NiPtBi<sub>2</sub> in P-3m1 by HSE → ΔH<sub>f</sub> -0.22 eV per atom
BaZnIn in C2/m by HISS → theoretical band gap 0.00 eV
Rh<sub>2</sub>PtCu<sub>2</sub>Al<sub>3</sub> in Cmm2 by HSE (remark: doubtful: the k-mesh, or the interpolation on it, may be too coarse) → average DOS within approximately ±0.2 eV of the Fermi level 0.274 states/eV per atom
CdIrNiPb in F-43m by r²SCAN → average DOS within approximately ±0.2 eV of the Fermi level 0.754 states/eV per atom, average Fermi velocity 4.434 10⁵ m/s
DyIrSi<sub>3</sub> in I4mm, -1% uniaxial strain along [100] by GGA-PBEsol → unit-cell edge length c 9.830 angstrom, density 8.733 g/cc, mean nearest-neighbour distance 2.471 angstrom, d<sub>min</sub>(Ir–first shell) 2.319 angstrom, maximum first-shell bond length around iridium 2.351 angstrom, mean ε<sub>trans</sub> 0.268 %
MgCu<sub>2</sub>SiSe<sub>4</sub> in I-42m by BEEF-vdW → directionally averaged hole effective mass (harmonic mean) 0.354 m_e
RbK3Zn2As2H2 in No. 6, -2.4% uniaxial strain along [001] by M06-SX → theoretical minimum direct band gap 2.537 eV
CsRb3K2As2 in P3m1, at 1 GPa by GGA-PBEsol (remark: doubtful: the gap is so narrow that the bands may be crossed or inverted) → theoretical minimum direct band gap 0.278 eV
Mg3YAu4 in P4/mmm by HSE (remark: doubtful: it includes the strain energy of another functional's geometry) → ΔH<sub>f</sub> -0.66 eV per atom
In<sub>4</sub>AlSb<sub>5</sub> in Imm2 by r²SCAN+D3(BJ) → volume per atom 33.4 Å³ per atom
VWRhPd in Pmmm by HSE (remark: without LO-TO splitting) → highest optical phonon frequency at Γ 256 1/cm
Na<sub>2</sub>Hg<sub>2</sub>TeSe in C2/m by LMBJ → electron band mass 0.37 m_e